First-principles data

optB88-vdW on rev-vdW-DF2 geometries predicts that an ordered monolayer of the alcohol C18H38O (R-OH → RO* + ½ H2, R = octadecyl) on unmodified molybdenum (110) (4.77 molecules per nm², 1 per cell) (remark: not checked against measurements) has a reaction energy per molecule (from the uncoated surface and the gas, negative if favourable) of -3.77 eV. optB88-vdW on rev-vdW-DF2 geometries predicts that an ordered monolayer of the thiol C12H10S (R-SH → RS* + H*, R = biphenyl-4-yl, H* on a surface anion) on clean alpha-Al2O3 (0001) (5.11 molecules per nm², 2 per cell) (remark: not checked against measurements) has a reaction energy per molecule (from the uncoated surface and the gas, negative if favourable) of -2.21 eV. rev-vdW-DF2 predicts that an ordered monolayer of the phosphonic acid C11H25O3P (R-PO(OH)2 → RPO3H* + ½ H2, R = undecyl) on bare Cu(100) (4.51 molecules per nm², 2 per cell) (remark: not checked against measurements) has a reaction energy per molecule (from the uncoated surface and the gas, negative if favourable) of -2.59 eV, a reaction energy per area (from the uncoated surface and the gas, negative if favourable) of -11.7 eV/nm² and a work function of the uncoated surface of 4.81 eV. r2SCAN+rVV10 on rev-vdW-DF2 geometries gives an ordered monolayer of the sulfonic acid C4H10O3S (R-SO3H → RSO3* + H*, R = butyl, H* on a surface anion) on anatase-type TiO2 with a clean exposed (101) plane (2.58 molecules per nm², 1 per cell) (remark: not checked against measurements) a reaction energy per molecule (from the uncoated surface and the gas, negative if favourable) of -2.33 eV.